According to r2SCAN+rVV10, a single Y adatom on Al(111) has a distance to the nearest Al atom (at the easiest hop's saddle) of 2.81 Å, a height above the clean surface's outermost atom (at the easiest hop's saddle) of 2.19 Å and a magnitude of its Hirshfeld spin moment (at the easiest hop's saddle) of 0.00 μB.